Compound & Space group & System & Theory & Remark & Result \\
\hline
gaseous NbCl4(NHMe) & - & name: tetrachloro(methylamido)niobium & ωB97M-V without VV10//ωB97X-D3(BJ) & - & electric dipole moment 3.31 D \\
amorphous oxide of In and Zn in the atomic ratio 1:1 & - & In atom (bonded to 5 O at 2.07 to 2.18 Å), defect-free, melt-quenched sample 3 & r2SCAN with semicore states & such values missed their lab check, which had only other elements; a learned potential made the glass & ¹¹⁵In NQCC (C_Q) 304 MHz \\
individual silver atom on a bare (0001)-oriented alpha-Al₂O₃ substrate & - & - & transition-state theory on rev-vdW-DF2 & the same calculation in r2SCAN+rVV10 missed its lab check on barriers; the prefactor is assumed, and may be tenfold off & site-to-site jump frequency per path along the easiest direction at 25 °C 1.3e+11 s⁻¹; site-to-site jump frequency per path along the easiest direction at 100 °C 3.5e+11 s⁻¹ \\
TaNi₂Te₂ & #62 & r²SCAN geometry, b < a < c setting & HSE06 + Boltzmann transport with a constant mean free path & the same calculation in r2SCAN missed its lab check; without dispersion, so weakly bound layers or chains may lie too far apart; the mean Hall coefficient's sign depends on the scattering that is assumed; so anisotropic that a polycrystal's value can lie far from the mean; numerically unsure, as it hardly conducts in one direction & low-field Hall coefficient R_0 for H ∥ a at T = 295 K 6.66 ×10⁻¹⁰ m³/C; 295 K ordinary Hall coeff. (low field, B along b, − for electrons, + for holes) -0.693 ×10⁻¹⁰ m³/C; low-field ordinary Hall coefficient R_H at 295 K for B ∥ c 6.18 ×10⁻¹⁰ m³/C; directionally averaged low-field Hall coefficient R_0 at T = 295 K 4.05 ×10⁻¹⁰ m³/C \\
the gas-phase dissociative ionization e⁻ + InMe3 → InMe2 + CH3⁺ + 2 e⁻ & - & - & B2GP-PLYP-D3(BJ)//ωB97X-D3(BJ) & not checked against measurements & thermochemical threshold E_th(0 K) 12.40 eV \\
the (10-14)[1-210] symmetric tilt grain boundary in hcp Ru & - & - & PBEsol & the same calculation in r2SCAN missed its lab check & grain-boundary energy, γ_GB 1.972 J/m^2 \\
monoclinic HfO₂ & - & substitutional scandium on the hafnium site, charge -1, atom: Hf with 7 O at 2.02 to 2.27 Å, 3.3 Å from the defect & PBEsol ΔSCF on r2SCAN geometries & such values missed their lab check, which had only other elements; the frozen core may make Hf's shifts 10 to 20% too large & Hf 4f binding energy shift with respect to the pristine bulk -0.27 eV \\
near-interface N dangling bond back-bonded to two Ga and one Al for Si₃N₄ on polar Al₀.₂₅Ga₀.₇₅N faces & - & 0.8 Å into the Al0.25Ga0.75N from interface 2, the N face, (000-1), of Al0.25Ga0.75N against Si3N4, total charge 0, reaction: N• + H2 → N-H + H & r2SCAN+rVV10 & one path at one site in one model; the released atom ends up bonded, not free; more than one step, with one saddle converged; not checked against measurements & E_TS − E(DB⁰) − E(H₂, gas) 0.34 eV \\
gas-phase dissociative ionization e⁻ + InH2Et → InH2⁺ + C2H5 + 2 e⁻ & - & - & r2SCAN-D4//ωB97X-D3(BJ) & not checked against measurements & thermochemical threshold E_th(0 K) 9.00 eV \\
TiO₂ in the rutile structure & - & (101) film strained 50% of the way to the lattice of SnO2, space group P1, the ideal rutile cell's axes & PBEsol & the same calculation in PBEsol on the r2SCAN+rVV10 structure missed its lab check & optical relative permittivity parallel to a 6.73; ε_∞ (E ∥ b) 6.74; ε_∞ along c 8.54 \\
SiH₂CH₃ adsorbed on the Si-terminated HfSi(210) surface (b < c < a) & - & - & rev-vdW-DF2 & this method missed its lab check & formation energy E_f with respect to gaseous CH₄, SiH₄ and H₂ -0.89 eV \\
low-density amorphous structure of InGaZnO₄ at 5.24 grams per cubic centimetre & - & In atom (neighbours O at 2.04, 2.13, 2.14, 2.18 and 2.30 Å; nearest metal Zn at 3.14 Å; 3.21 Å from the defect) at interstitial H (charge +1; as a hydroxyl; nearest metals Zn at 2.5 Å, Zn at 2.6 Å, Zn at 2.6 Å, In at 2.7 Å and In at 3.2 Å) & r²SCAN & not checked against measurements; a learned potential made the glass; includes a lasting rearrangement of the glass; without the cell's charged background, about 0.2 eV higher per unit of positive charge; with the core hole its sign may differ & initial-state ΔBE(In 1s) vs. the In mean in the defect-free film -0.10 eV; In 1s binding energy shift without final-state effects, relative to the same atom in the absence of the defect 0.29 eV \\